r2SCAN gives the (11-2) surface of Zn2Re2O9 (C2/m) a surface energy γ of 0.21 J m⁻².

Boltzmann equation in PET-MAD, on a structure that the potential relaxed and DFT didn't predicts that Zn₂ZrMo₄N₈ (P2/m, monoclinic) (temperature: 300) (remark: without scattering by electrons; metallic, and in good metals electrons carry most of the heat; the lattice part leaves out scattering by electrons, so may be too high) has an average lattice thermal conductivity at 300 K from the Boltzmann transport equation with a machine-learned potential of 14.87 W m⁻¹ K⁻¹, a maximum directional lattice thermal conductivity κ_lat at T = 300 K (BTE with MLIP force constants) of 24.99 W m⁻¹ K⁻¹, a phonon thermal conductivity κph in the direction where it is lowest, from the Boltzmann equation with an ML potential at 300 K of 4.91 W m⁻¹ K⁻¹, a ratio of κL along the most conductive direction to that along the least conductive at 300 K (Boltzmann transport, ML interatomic potential) of 5.09, an average isotopically pure lattice thermal conductivity at 300 K (BTE, machine-learning potential) of 17.32 W m⁻¹ K⁻¹ and a κ_lat (a axis, 300 K, MLIP-BTE) of 14.70 W m⁻¹ K⁻¹.